Task: estimate the HSE06 (relaxed in HSE06) result for O interstitial in amorphous InGaZnO4 (at a site where it rests at charge 0 as a peroxide ion, with O bonded to Ga at 2.04 Å, Zn at 2.16 Å, In at 2.27 Å, and O bonded to Ga at 2.06 Å, Ga at 2.15 Å, In at 2.42 Å) (remark: a learned potential made the glass; not checked against measurements, and a related check on crystals missed; the RPA puts such levels lower in energy; one site in one model).
Answer: transition level ε(2-/0) measured down from the CBM 0.82 eV